DFT results

orthorhombic ordered In0.25Ga0.75Sb0.5As0.5 [Pmm2] / DFT (r2SCAN) / near-Fermi-level density of states (DOS, window half-width ≈ 0.4 eV): 0.030 states/eV per atom / highest zone-center phonon frequency of the computed cell: 242.5 1/cm / mixing energy relative to InGa3As4 and InGa3Sb4 in the Pmm2 structure: 30.30 meV per atom
cubic Nb3In [Pm-3n], at 6 GPa / DFT (LDA) / near-Fermi-level density of states (DOS, window half-width ≈ 0.2 eV): 1.464 states/eV per atom
VZn3 [Pm-3m] / LDA (VWN) / near-Fermi-level density of states (DOS, window half-width ≈ 0.2 eV): 0.488 states/eV per atom / mean carrier speed at the Fermi energy: 3.677 10⁵ m/s
Bi4Te3S3 [Pmn21], +2.25% shear strain between [010] and [100] / r2SCAN+D3(BJ) / mean distance to the closest neighbouring atom: 2.756 angstrom / minimum first-shell coordination distance d_min of Te: 2.897 angstrom / longest center-to-vertex distance in the Te coordination polyhedron: 3.367 angstrom
orthorhombic NbTaV [Imma] / SevenNet-0 (machine-learned potential) / transverse wave speed cT in a polycrystalline solid: 1.747 km/s / Debye temperature ΘD from the average sound velocity: 229.0 K
orthorhombic Ca3TaN3 [Cmcm] / DFT-PBEsol / mean atomic volume: 16.8 Å³/atom
tetragonal Ti2ZnGa [I4/mmm] / hybrid DFT (HSE06) (remark: without LO-TO splitting) / highest-frequency Γ mode without LO–TO splitting: 273 1/cm
BeZn3S4 [P-43m], +1.6% uniaxial strain along [001] / DFT (r2SCAN) / static εr: 8.3
monoclinic Al2SeSTe [Cc] / DFT-PBEsol (remark: doubtful) / direction-averaged hole mass mh (harmonic mean): 1.748 m_0
tetragonal Sr2CaBN3 [P4/mmm] / HLE17 (remark: doubtful) / direction-averaged hole mass mh (harmonic mean): 0.761 m_0
cubic AlN [F-43m] / M08-SO / calculated E_gap: 7.21 eV [expt.: band gap = 5.34 eV (zinc blende, indirect)]
tetragonal Sn2ClF5 [I4mm] / DFT-PBEsol (remark: without LO-TO splitting) / highest-frequency Γ mode without LO–TO splitting: 511 1/cm
MnSi [Pm-3m] / DFT (r2SCAN) / formation energy from the elements: -0.12 eV/atom [expt.: MnSi (P213): formation enthalpy = -58.8 kJ/mol (298 K)]
trigonal KMgRhCl6 [P312] / BEEF-vdW (remark: doubtful) / direction-averaged hole mass mh (harmonic mean): 4.753 m_0
tetragonal WRuAl [I4mm] / TM / mean atomic volume: 14.2 Å³/atom
trigonal Hf2CrN [P-3m1] / hybrid DFT (HSE06) / mean atomic volume: 16.4 Å³/atom
tetragonal CaTi2Ir2 [I4/mmm], at 7.5 GPa / hybrid DFT (HSE06) (remark: without LO-TO splitting) / highest-frequency Γ mode without LO–TO splitting: 324 1/cm
trigonal NiAuBi2 [P-3m1], using the NiAuSn2 cell parameters / DFT (r2SCAN) / mean distance to the closest neighbouring atom: 2.641 angstrom / ⟨dNN⟩ (Bi site, 6-fold coordination): 2.730 angstrom
CsRbCu4V2S8 [Pm] / hybrid DFT (HSE06) / mean atomic volume: 24.5 Å³/atom
rhombohedral V3Mo3Sb2 [R32] / TM / formation energy from the elements: -0.25 eV/atom
monoclinic Ga2O3, -2% equibiaxial strain in (001) / SevenNet-l3i5 (machine-learned potential) / E_strain: 8.610 meV per atom / mean in-plane stress σ∥ (positive = tensile): -6.291 GPa
CaTi2Pt2 [I4/mmm], on the lattice of CaZr2Pt2 / HSEsol / calculated E_gap: 0.00 eV
tetragonal ordered Rb0.5K0.5NaSe0.75S0.25 [I4mm] / r2SCAN+D4 (remark: doubtful: it includes the strain energy of another functional's geometry) / formation energy from the elements: -1.29 eV/atom
orthorhombic ScSn [Cmcm] / BEEF-vdW / mean atomic volume: 24.2 Å³/atom
cubic ZrV3C4 [Pm-3m] / hybrid DFT (HSE06) (remark: without LO-TO splitting) / highest-frequency Γ mode without LO–TO splitting: 831 1/cm
rhombohedral ordered CdSe0.2Te0.8 [R3m], -1% equibiaxial strain in (0001) / PET-OMat-S (machine-learned potential) / mean atomic volume: 34.6 Å³/atom
monoclinic ordered Cs0.5K0.5HS [Pm], +2% equibiaxial strain in (100) / DFT (r2SCAN) / mean atomic volume: 28.2 Å³/atom
Sc2InAlN4 [C2/m], -2.4% uniaxial strain along [100] / PET-MAD-S 1.6 (machine-learned potential) / lowest zone-centre optic mode frequency (negative when imaginary): 179.4 1/cm
triclinic AcAg2BSe3S [P1] / rSCAN / calculated E_gap: 0.60 eV
MgWS4 [P2/c], -1.5% biaxial strain in the (100) plane / DFT-PBEsol / lowest zone-centre optic mode frequency (negative when imaginary): 46.44 1/cm
trigonal Pb2SnSe2Te [P3m1] / hybrid DFT (HSE06) / mean atomic volume: 30.3 Å³/atom
triclinic Pd3Ni3CuAu2In3 [P-1] / DFT-PBEsol / formation energy from the elements: -0.25 eV/atom